According to HSE06, neutral interstitial Mo (Mo_i) in Zr-Mo-In compound Zr4MoIn3 [P4/mmm] (32-atom supercell, referenced to the pure elements) (remark: doubtful: it includes the strain energy of another functional's geometry) has a defect formation enthalpy ΔH_f of 2.72 eV. According to MS-B86bl, a neutral Ir monovacancy (V_Ir) (site 1 of 2) in Ti-Ir-Al compound Ti6Ir7Al16 [Fm-3m] (29-atom supercell, referenced to the pure elements) (remark: doubtful: it includes the strain energy of another functional's geometry) has a defect formation enthalpy ΔH_f of 2.86 eV. At the r2SCAN+SOC level, a neutral V vacancy (site 3 of 3) in HfV3Al2C2 [P3m1] (32-atom cell, from the pure elements) (remark: doubtful: it includes the strain energy of another functional's geometry) shows a defect formation enthalpy ΔH_f of 3.85 eV. According to PET-OMat-S (machine-learned potential), a neutral Y monovacancy (V_Y) (6-fold site) in Y8GeAs3Te3 [R-3m] (30-atom supercell, referenced to the pure elements) has a defect formation enthalpy ΔH_f of 2.71 eV.